First-principles data

| compound | symmetry | case | functional | result |
|---|---|---|---|---|
| orthorhombic ZnSiN2 | Pna21 | B substituting for Zn, 1 in 8 | DFT-HSE06 | substitution energy E$_{sub}$ 3.53 eV |
| monoclinic CrLiS$_{2}$ | C2/m, #12 | neutral lithium vacancy ($\mathrm{V_{Li}}$), supercell size: 32 atoms | PBEsol+DMFT | largest long-lived d-shell local moment in the paramagnetic state 2.958 μ_B; maximum short-time (τ = 0) d-shell moment 3.202 μ_B |
| TaAgS2 | P63/mmc | - | SevenNet-l3i5 (machine-learned potential) | formation enthalpy -0.78 eV/atom |
| VPd5Au2 | I4/mmm | (100) surface, 9.8 Å film | DFT-r2SCAN | net magnetization 0.17 μB per atom |